Computed values

Co1 Fe4 O8 Zn1 [F-43m, cubic]
functional: r²SCAN+U
average self-force constant of Zn: 159 N/m
average self-force constant of Co: 186 N/m
average self-force constant of Fe: 248 N/m
average self-force constant of O: 200 N/m

Ga2 O9 Se3 [P6_3/m, hexagonal]
functional: DFT (r2SCAN)
average self-force constant of Ga: 272 N/m
average self-force constant of Se: 516 N/m
average self-force constant of O: 245 N/m

Cs1 N3 O11 U1 [R-3c, rhombohedral]
functional: DFT (r2SCAN)
average self-force constant of Cs: 28 N/m
average self-force constant of U: 805 N/m
average self-force constant of N: 936 N/m
average self-force constant of O: 362 N/m

8H-BaMnO3 [P63/mmc]
functional: r²SCAN+U
average self-force constant of Ba: 97 N/m
average self-force constant of Mn: 442 N/m
average self-force constant of O: 187 N/m